According to HSE06 on r2SCAN geometries, an extra Au atom in fluorosilicate glass (SiOF) with 7% F (charge -1, Fermi level at mid-gap, mean over cells' lowest sites) (remark: not checked against measurements; the glass is a bond-switching model) has a solution energy with a gas-phase Au atom as reference of 1.48 eV.
According to r2SCAN+rVV10, the band of the scissor of CH2 bonded to C and N (mixed with the antisymmetric deformation of CH3 bonded to N; antisymmetric deformation of CH3 bonded to C; one mode per cell) at the reacting site after the step N-Hf(NH2)(NEtMe)2* + NH3 → N-Hf(NH2)2(NEtMe)* + HNEtMe (earlier: Hf(NEtMe)4 binds at N-H and loses NEtMe as HNEtMe, then NH3 replaces the grafted group's NEtMe with NH2, releasing HNEtMe) on β-phase Si3N4 (0001) surface with areal densities of 6.0 NH2/nm² and 6.0 NH/nm² (lateral cell size 1.5 nm²) (remark: such values missed their lab check in r2SCAN+rVV10; the product may have lower forms) has an ω_harm of 1481 cm^-1 and a harmonic frequency of the deuterated isotopologue (D replacing H) of 1069 cm^-1.
At the r2SCAN+rVV10 level, O diffusion in the Ir bulk (remark: the same calculation in r2SCAN missed its lab check) shows an energy of substitutional O above the most favourable O configuration there of 0.00 eV and an E(O_i) − E(most stable O state there) of 0.25 eV.
According to RPBE on rescaled r2SCAN geometries, interstitial P (P_i) diffusion in ZrSi2 (space group Cmcm) (stable configuration: substitutional P on the Si sublattice plus the ejected Si atom) (remark: not checked against measurements; a lower path may have been missed) has an energy barrier to diffusion parallel to the (010) plane uncorrected for zero-point vibrations of 1.01 eV and an E_m in the (010) plane (incl. r2SCAN ZPE) of 1.00 eV.
At the HSE level, S on Ge's site next to Si on Ge's site in diamond-cubic Ge (space group Fd-3m) (at the measured lattice, charge +1, spin 1/2, about Cs symmetry, nucleus: Ge with 4 Ge at 2.44 to 2.45 Å, 6.09 Å from the atom with the most spin) (remark: the isotropic part lacks core polarization) shows a ⁷³Ge principal hyperfine coupling constant of smallest magnitude of -10.4 MHz, a ⁷³Ge A-tensor principal component (second largest in magnitude) of -10.5 MHz and a largest-magnitude principal value of the ⁷³Ge hyperfine tensor of -14.1 MHz.
At the RPBE//rev-vdW-DF2 level, the reaction SiH3Cl* → SiH2Cl* + H* on Si-terminated MnP-type RhSi(011) (axes b < a < c) precovered with 8.8 Cl per nm² (1.58 nm² cell) (remark: the layer rearranges into a higher form than its reference, and a lower one may exist; an adsorbed state may be short-lived) shows a reverse activation energy relative to the separately adsorbed products of 1.10 eV.
According to r2SCAN ΔSCF on r2SCAN+rVV10 geometries, a Ta atom (bonded to 5 N) of intact adsorbed Ta(NMe2)5 on bare C54-TiSi2(001) (coverage 0.64 per nm²) (remark: its lab check passed, but had no case like this; the thin slab distorts; the surface is metastable, as it has a lower form; its calibration, in a metal, may not carry over; at best metastable, as a reacted form is lower; a charge-transfer final state, so the main line may lie higher; less sure for a transition metal in a compound) has an E_B(Ta 4f7/2) (E_F = 0, calibrated to one experimental line) of 24.99 eV.
According to B3LYP-D4/C-PCM with 12 explicit outer waters, [Pt(NH3)3(OH)]+ in aqueous media (S = 0 state in square-planar geometry) has an avg. d(Pt–NH3) of 2.066 Å, a mean bond length ⟨Pt–OH⟩ of 2.045 Å, a number of hydrogen bonds accepted from the solute by outer-shell water molecules of 8 and a number of H-bonds accepted by the solute from the outer waters of 2.
At the HISS level, the C_La defect in hexagonal La2O3 (overall spin moment 2 μB when the defect charge is +3, 1 μB when it is +2) (remark: the same atoms are lower as another defect; such values missed their lab check) shows a vertical photoluminescence energy for electron capture at charge +3 of 3.56 eV.
According to r²SCAN, an O atom (bonded to 4 In; 3.21 Å from the defect) at an O vacancy holding one H (charge +1; as H on metal; the missing O was bonded to 2 In and 1 Ga; nearest metals Ga at 2.0 Å, In at 2.3 Å, In at 2.7 Å, Zn at 3.7 Å and Ga at 3.8 Å) in amorphous mixed oxide of indium, gallium and zinc in the atomic proportions 10:1:1 (remark: such values missed their lab check; a learned potential made the glass) has a ¹⁷O quadrupolar coupling constant C_Q of 2.59 MHz and an EFG asymmetry parameter η of 0.82.
At the HSE level, the Li_Al defect in AlN (charge 0, spin 1, about Cs symmetry, nucleus: Al with 4 N at 1.87 to 1.89 Å, 1.89 Å from the atom with the most spin, mean of 2 alike) (remark: the isotropic part lacks core polarization) shows an aluminum-27 A-tensor principal value closest to zero of -12.6 MHz, an intermediate-magnitude principal value of the ²⁷Al hyperfine tensor of -14.3 MHz and a largest-magnitude principal value of the ²⁷Al hyperfine tensor of -14.7 MHz.
At the HSE06 ΔSCF on r2SCAN geometries level, P on Si's site next to Y on Hf's site in HfSiO4 (space group I41/amd) (charge -2, atom: O with 1 P at 1.57 Å, 1 Y at 2.25 Å and 1 Hf at 2.26 Å, 1.5 Å from the defect) (remark: such values missed their lab check) shows a binding-energy shift of the O 1s photoemission peak from its position in the defect-free material of -0.55 eV.
At the PBEsol ΔSCF on HSE06 geometries level, an As atom (bonded to 2 Ga at 2.48 to 2.54 Å and 1 As at 2.48 Å; 0.0 Å from the defect's centre; 1.2 Å into the GaAs from the interface) at an As dangling bond (backed by two Ga and one As) (charge -1; 1.2 Å into the GaAs from the interface) in a stack of Al2O3 film on the As-terminated GaAs(001) substrate (remark: atoms' shifts narrowly missed their lab check; one small model of the interface) shows an As 3d core-level shift relative to the same atom in the defect-free structure of -1.13 eV, an As 3d ΔBE, initial-state part (with defect minus without, same atom) of -0.98 eV and a final-state contribution to the As 3d core-level shift relative to the same atom without the defect of -0.15 eV.
At the DD-PBE0 on HSE06 geometries level, the V_Ga–Zn_Ga center in GaN (charge -1, spin 3/2, about C1 symmetry, nucleus: Ga with 4 N at 1.90 to 1.96 Å, 1.9 Å from the atom with the most spin) (remark: the isotropic part lacks core polarization) shows a gallium-69 contact hyperfine constant of -35.0 MHz and a ⁶⁹Ga anisotropic hyperfine parameter b (A∥ = a + 2b) of 0.70 MHz.
According to LAK on r2SCAN geometries, an In atom (neighbours O at 2.13, 2.14, 2.19 and 2.26 Å; nearest metal Zn at 2.84 Å; 2.88 Å from the defect) with the most spin in its sphere at an O vacancy holding one H (charge 0; as H on metal; the missing O was bonded to 2 In and 1 Ga; nearest metals Ga at 2.0 Å, In at 2.3 Å, In at 2.9 Å, Ga at 3.0 Å and In at 3.5 Å) in low-density amorphous InGaZnO4 (5.24 g/cm³) (remark: not checked against measurements; a learned potential made the glass; it may ionize in a larger cell; the isotropic part lacks core polarization; this form is never the stable one in HSE06) has an isotropic part of the ¹¹⁵In hyperfine tensor of 4556 MHz, a ¹¹⁵In hyperfine coupling tensor principal component (smallest in magnitude) of 4470 MHz, a middle eigenvalue of the In-115 hyperfine matrix (ordered by magnitude) of 4477 MHz and a ¹¹⁵In hyperfine interaction along the principal axis of strongest coupling of 4722 MHz.
At the r²SCAN level, Sb diffusion along the symmetric tilt grain boundary of hcp Ru with boundary plane (10-12) and tilt axis [1-210] (remark: this method missed its lab check) shows an energy of substitutional Sb above the most favourable Sb configuration there of 0.00 eV and a ΔE(Sb_Ru–V_Ru) vs. the lowest-energy Sb configuration there of 0.87 eV.
At the G0W0@ωB97X-D3(BJ)//ωB97X-D3(BJ) level, gaseous Fe(C6H6) (name: (benzene)iron) (remark: not checked against measurements; spin-contaminated) shows an ionization energy of occupied level 13, counted from the highest, degenerate levels grouped of 17.3 eV, an ionization energy of occupied level 14, counted from the highest, degenerate levels grouped of 19.4 eV, an ionization energy of occupied level 15, counted from the highest, degenerate levels grouped of 23.4 eV and an ionization energy of occupied level 16, counted from the highest, degenerate levels grouped of 26.3 eV.
At the rev-vdW-DF2 level, the reaction CN* → C* + N* on Al/Co-terminated CoAl(110) precovered with 4.4 N per nm² (0.91 nm² cell) (remark: not checked against measurements; the program warned about an electronic state; the layer rearranges into a higher form than its reference, and a lower one may exist) shows a surface reaction energy ΔE, each adsorbate in its own cell of 0.98 eV.
At the r2SCAN with HSE06 band edges level, the Sb_Se defect in MgZn7Se8 (space group F-43m) (ordered alloy, 16e site, 4 Zn neighbours at a mean 2.47 Å) (remark: this method missed its lab check) shows a most positive stable charge state of 1 e and a lowest stable defect charge state of -1 e.
At the r2SCAN+rVV10 level, HfO2 (Pbcn, SG 60) with cerium at 6.25% of cation sites (film constrained in plane to the (001) net of the polar phase, biaxially strained by +1%, own lowest-energy orientation, alloy modeled by one Hf30Ce2O64 SQS) (remark: not checked against measurements) shows a smallest of the three pseudocubic lattice parameters of 5.097 Å, an intermediate edge length of the pseudocubic cell of 5.304 Å and a longest edge of the pseudocubic cell of 5.567 Å.
At the DD-r2SCAN level, the V_C–B_C center in C (space group Fd-3m) (overall spin moment 1 μB when the defect charge is 0, 2 μB when it is -1) (remark: such values missed their lab check) shows a reorganization energy in charge state 0, from the optimized geometry of charge state -1 of 0.17 eV, an electron–phonon coupling strength (Huang–Rhys factor) in charge state 0, from the geometry of charge state -1 of 2.5, an effective phonon energy ħΩ in charge state 0, along the 0/-1 configuration coordinate of 69 meV, a reorganization energy in charge state -1, from the optimized geometry of charge state 0 of 0.17 eV, an electron–phonon coupling strength (Huang–Rhys factor) in charge state -1, from the geometry of charge state 0 of 2.5 and an effective phonon energy ħΩ in charge state -1, along the 0/-1 configuration coordinate of 68 meV.
According to PBE0-D3(BJ)//ωB97X-D3(BJ), the bimolecular gas-phase exchange SnH2Cl2 + BH3 → SnH3Cl + BH2Cl (remark: not checked against measurements) has a ΔH_rxn at 298 K of -18.9 kJ/mol.
According to HSE, the V_O–Zr_Hf center in HfO2 (space group Pca21) (charge -1, spin 1/2, on the O site with 4 Hf at a mean 2.18 Å, about C1 symmetry, nucleus: Hf with 6 O at 2.05 to 2.22 Å, 3.22 Å from the atom with the most spin) (remark: the electron may be partly the host's own) has a N↑ − N↓ in the atom's Voronoi cell of 0.083 electrons, a p-orbital spin population in the atom's PAW sphere of 0.002 electrons and a d-projected spin magnetization within the atom's PAW sphere of 0.053 electrons.
According to r2SCAN+rVV10 with HSE06 band edges, Mn on Cd's site in wurtzite CdSe (space group P63mc) (with the pure elements as reservoirs) (remark: not checked against measurements) has a formation energy with the Fermi level at midgap of -0.42 eV and a stable charge state q at midgap E_F of 0.00 e.